First-principles data

CTe$_2$ in Pbcn, #60, (001)-plane biaxial strain: -0.8% by HSE06+D3 (remark: doubtful) → mean electron effective mass 0.72 electron masses
AlGa$_3$Se$_3$Te in P3m1, #156 by PET-OMAD-S+D3(BJ) (machine-learned potential) → bulk modulus 37 GPa